{"formula": "vacant O site in amorphous In–Ga–Sn oxide (In:Ga:Sn = 1:1:1)", "case": "electron chemical potential at the CBM, ½O₂ as the reservoir", "xc": "HSE06 (relaxed in HSE06)", "remark": "a learned potential made the glass; not checked against measurements", "standard deviation of the defect formation energy across sites (q = +2) [eV]": 0.72}
{"formula": "Ru(0001), with a quarter layer of O in hcp hollows (2×2)", "case": "Si atom (in Cl3Si; bonded to 3 Cl, and to O of the surface) of the adsorbed product of the step Si2Cl6 → SiCl3* + SiCl3* (SiCl3 = trichlorosilyl), coverage 0.99 per nm²", "xc": "PBEsol ΔSCF on r2SCAN+rVV10 geometries", "remark": "its lab check passed, but had no case like this; the product may have lower forms", "BE(Si 2p3/2) relative to the Fermi edge with single-line experimental calibration [eV]": 102.20}
{"formula": "amorphous In-Ga-Zn-O (In:Ga:Zn = 1:1:4)", "case": "Zn atom (bonded to 4 O; 2.35 Å from the defect) at interstitial H (charge -1; as H on metal; nearest metals In at 1.8 Å, In at 2.1 Å, Zn at 2.2 Å, Zn at 2.4 Å and Zn at 3.2 Å)", "xc": "r2SCAN meta-GGA", "remark": "such values missed their lab check; a learned potential made the glass; usually not the lowest form at this charge", "C_Q(⁶⁷Zn) [MHz]": -18.6, "electric-field-gradient (EFG) asymmetry η": 0.73}
{"formula": "splitting of surface-bound Si₂Cl₆ into surface-bound SiCl₂SiCl₃ and one chlorine adatom on the molybdenum/silicon-terminated (110) face of tetragonal MoSi₂", "xc": "RPBE//rev-vdW-DF2", "remark": "the barrier may be too low, as DFT didn't follow the whole path; it probably has a faster way to split", "activation barrier relative to the adsorbed reactant [eV]": 0.06, "transition-state energy referenced to the vapour-phase reactant [eV]": -0.01}
{"formula": "transformation of TiF₃(OSi(OH)₃) into TiF₃(OOH) and Si(OH)₄ by reaction with H₂O₂ under aqueous conditions", "case": "purely implicit solvation in pure water, undissociated molecules at 1 M", "xc": "DLPNO-CCSD(T)/CBS//B3LYP-D4 plus ωB97M-V/SMD solvation", "remark": "checked against only a few measurements", "Gibbs free energy of reaction at 25 °C [kJ/mol]": -3.2}
{"formula": "W interstitial defect in hydrogenated a-C with 36 at.% H", "case": "defect charge 0, ensemble average over cells", "xc": "r2SCAN meta-GGA", "remark": "the glass is a bond-switching model; an electronic state is unsure", "Bader charge on the tungsten (W) atom at the migration transition state [e]": 1.16, "M_tot (migration transition state) [μB]": 3, "closest-atom distance from W in the transition-state configuration for migration [angstrom]": 1.91, "distortion energy of the amorphous matrix at the saddle point for migration [eV]": 4.54}
{"formula": "bare Pt(111)", "case": "surface Pt atom (bonded to 9 Pt, and to W of the adsorbate; level with the adsorbate-free surface's top heavy atom) beside the adsorbed product of the step W(CO)6 → W(CO)5* + CO*, coverage 0.94 per nm²", "xc": "RPBE ΔSCF on r2SCAN+rVV10 geometries", "remark": "its lab check passed, but had no case like this; the program warned about the relaxation's electronic state; the product may have lower forms", "BE(Pt 4f7/2) relative to the Fermi edge with single-line experimental calibration [eV]": 71.26, "Pt 4f7/2 binding energy shift relative to the substrate peak [eV]": 0.20}
{"formula": "first transition state in the aqueous cleavage of the Ge-Ge bond of Ge(GeH3)(OH)2-GeH3 (a cluster model of germanium) by F⁻", "case": "4 further explicit waters, etchant at 1 mol/L, associative path; at this point: Ge-F forms", "xc": "ωB97M-V/SMD//B3LYP-D4", "Wiberg bond index (WBI) for the Ge-Ge bond to the departing group": 0.93, "net atomic charge of the germanium centre from intrinsic atomic orbitals [e]": 0.92, "partial charge on the leaving germanium from intrinsic atomic orbital analysis [e]": 0.24, "Ge-F Wiberg bond order (forming bond)": 0.10}
{"formula": "N on O's site near the interface of amorphous HfO2 on amorphous InGaZn4O7", "case": "1.7 Å into the amorphous HfO2 from interface 2, at a site bonded to 3 Hf", "xc": "TASK", "remark": "one site in one model; a metastable level in HSE06; the same calculation in HSE06 missed its lab check", "thermodynamic transition level ε(+1/0) relative to the valence band maximum of amorphous InGaZn₄O₇ [eV]": 1.56}
{"formula": "α-cristobalite SiO2(101) with 4.9 single silanols per nm²", "case": "band of the antisymmetric deformation of CH3 bonded to N (4 modes per cell) at the reacting site before the step O-Hf(C5H5)(NMe2)(OH)* + H2O → O-Hf(C5H5)(OH)2* + HNMe2 (earlier: HfCp(NMe2)3 binds at O-H and loses NMe2 as HNMe2, then H2O replaces the grafted group's NMe2 with OH, releasing HNMe2), 1.6 nm² cell", "xc": "DFT (PBEsol)", "remark": "not checked against measurements; rough, from few k-points", "in-plane IR intensity per cell (x + y) [km/mol]": 20}
{"formula": "a-InGaO (In:Ga = 1:2)", "case": "O atom (neighbours Ga at 1.88 Å (which has 4 O), Ga at 1.90 Å (4 O), Ga at 1.91 Å (4 O); 2.08 Å from the defect) at an O vacancy (charge +2; the missing O was bonded to 3 Ga; nearest metals Ga at 2.0 Å, Ga at 2.1 Å, Ga at 2.2 Å, In at 3.2 Å and Ga at 3.7 Å)", "xc": "HSE06 ΔSCF on r2SCAN geometries", "remark": "not checked against measurements; a learned potential made the glass; includes a lasting rearrangement of the glass; without the cell's charged background, about 0.2 eV higher per unit of positive charge", "E_B(O 1s) − ⟨E_B(O 1s, defect-free film)⟩ [eV]": 1.17}
{"formula": "monoclinic hafnium dioxide", "case": "(Hᵢ–Y_Hf) defect complex, charge +1, spin 1/2, about C1 symmetry, nucleus: O with 2 Hf at 2.14 to 2.17 Å and 1 Y at 2.39 Å, with the most spin", "xc": "HSE06 hybrid DFT", "isotropic hyperfine parameter a for ¹⁷O [MHz]": -43.5, "¹⁷O dipolar hyperfine coupling T (A∥ = a_iso + 2T) [MHz]": -119, "¹⁷O quadrupolar coupling constant C_Q [MHz]": -14.4, "EFG asymmetry (V_xx − V_yy)/V_zz": 0.29, "Voronoi spin population of the atom [electrons]": 0.803, "spin-up minus spin-down s occupation in the atom's PAW sphere [electrons]": 0.011}